compound & symmetry & system & theory & result & experiment \\
\hline
MoP & P-6m2 & - & DFT-PBE & length of lattice vector a 3.241 Å; lattice parameter c 3.195 Å; calculated density 7.251 g/cc; mean NN distance 2.460 Å; smallest first-neighbour distance of phosphorus 2.460 Å; longest P bond length in the first coordination shell 2.460 Å & a = 3.23 Å (hP2), density 7.34 g/cm³ (hexagonal, 298 K) \\
tetragonal Ti2ZrBa3O9 & P4/mmm & biaxially strained by -1.2% in the (001) plane & DFT-PBEsol & length of lattice vector a 4.011 Å; lattice parameter c 12.17 Å; calculated density 6.301 g/cc; mean NN distance 2.150 Å; smallest first-neighbour distance of titanium 1.952 Å; longest Ti bond length in the first coordination shell 2.005 Å & - \\